With r²SCAN, we obtain for ZrH₂Po (space group R3m, No. 160) an n-type DOS effective mass of 1.3 m_0, an effective density of states in the conduction band at room temperature of 3.5e+19 cm⁻³, an energy separation between the two lowest conduction bands of 0.83 eV, a mh* of 0.27 m_0, a density of states effective mass of holes of 1.4 m_0 and an effective density of states in the valence band at room temperature of 4.2e+19 cm⁻³. Calculations on RbTlBiBr6 (space group P312) with r²SCAN+rVV10 yield an n-type DOS effective mass of 2.3 m_0, an effective density of states in the conduction band at room temperature of 8.7e+19 cm⁻³, an energy separation to the next conduction band of the same spin of 2.47 eV, a mh* of 16 m_0, a density of states effective mass of holes of 14 m_0 and an effective density of states in the valence band at room temperature of 1.3e+21 cm⁻³. With r²SCAN+rVV10, we obtain for Cs₂LiCl₃ (space group C2/c, No. 15) an n-type DOS effective mass of 0.43 m_0, an effective density of states in the conduction band at room temperature of 7e+18 cm⁻³, an energy separation between the two lowest conduction bands of 0.44 eV, a mh* of 4.0 m_0, a density of states effective mass of holes of 9.1 m_0 and an effective density of states in the valence band at room temperature of 6.9e+20 cm⁻³. Calculations on Nd₂(HPO₃)₃·H₂O (space group P2₁/c, No. 14) with r²SCAN yield an n-type DOS effective mass of 8.5 m_0, an effective density of states in the conduction band at room temperature of 6.2e+20 cm⁻³, an energy separation between the two lowest conduction bands of 0.00 eV, a mh* of 25 m_0, a density of states effective mass of holes of 16 m_0 and an effective density of states in the valence band at room temperature of 1.6e+21 cm⁻³. Calculations on C₈H₆MoO₃ (space group P2₁/c, No. 14) with r²SCAN+rVV10 yield an n-type DOS effective mass of 10 m_0, an effective density of states in the conduction band at room temperature of 8.2e+20 cm⁻³, an energy separation between the two lowest conduction bands of 0.00 eV, a mh* of 19 m_0, a density of states effective mass of holes of 14 m_0 and an effective density of states in the valence band at room temperature of 1.2e+21 cm⁻³. Calculations on Na2CdSnSe2S2 (space group C2) with r²SCAN+rVV10 yield an n-type DOS effective mass of 0.34 m_0, an effective density of states in the conduction band at room temperature of 5.1e+18 cm⁻³, an energy separation between the two lowest conduction bands of 0.91 eV, a mh* of 1.5 m_0, a density of states effective mass of holes of 3.9 m_0 and an effective density of states in the valence band at room temperature of 1.9e+20 cm⁻³. With r²SCAN+rVV10, we obtain for AsPS3 (space group Ima2) an n-type DOS effective mass of 2.0 m_0, an effective density of states in the conduction band at room temperature of 6.9e+19 cm⁻³, an energy separation between the two lowest conduction bands of 0.38 eV, a mh* of 1.1 m_0, a density of states effective mass of holes of 1.0 m_0 and an effective density of states in the valence band at room temperature of 2.7e+19 cm⁻³. Calculations on Ag₂As₂O₇ (space group C2/m, No. 12) with r²SCAN yield an n-type DOS effective mass of 2.5 m_0, an effective density of states in the conduction band at room temperature of 1e+20 cm⁻³, an energy separation to the next conduction band of the same spin of 0.01 eV, a mh* of 3.0 m_0, a density of states effective mass of holes of 6.6 m_0 and an effective density of states in the valence band at room temperature of 4.2e+20 cm⁻³. Calculations on perovskite CrPuO₃ with r²SCAN+U yield an n-type DOS effective mass of 1.7 m_0, an effective density of states in the conduction band at room temperature of 5.7e+19 cm⁻³, an energy separation to the next conduction band of the same spin of 0.15 eV, an absolute energy difference between the majority- and minority-spin conduction band edges of 0.54 eV, a mh* of 6.3 m_0 and a density of states effective mass of holes of 4.8 m_0. Calculations on C16H30NiO6 (space group P-1) with r²SCAN+rVV10 yield an n-type DOS effective mass of 8.0 m_0, an effective density of states in the conduction band at room temperature of 5.7e+20 cm⁻³, an energy separation to the next conduction band of the same spin of 0.02 eV, an absolute energy difference between the majority- and minority-spin conduction band edges of 0.02 eV, a density of states effective mass of holes of 12 m_0 and an effective density of states in the valence band at room temperature of 1.1e+21 cm⁻³. Calculations on KGdTe₄ (space group P4/nbm, No. 125) with r²SCAN+rVV10 yield an n-type DOS effective mass of 2.6 m_0, an effective density of states in the conduction band at room temperature of 1e+20 cm⁻³, an energy separation to the next conduction band of the same spin of 0.00 eV, a mh* of 0.46 m_0, a density of states effective mass of holes of 0.93 m_0 and an effective density of states in the valence band at room temperature of 2.3e+19 cm⁻³. With r²SCAN+rVV10, we obtain for InGaTe₃ (space group Cc, No. 9) an n-type DOS effective mass of 0.65 m_0, an effective density of states in the conduction band at room temperature of 1.3e+19 cm⁻³, an energy separation between the two lowest conduction bands of 0.15 eV, a mh* of 0.40 m_0, a density of states effective mass of holes of 0.62 m_0 and an effective density of states in the valence band at room temperature of 1.2e+19 cm⁻³.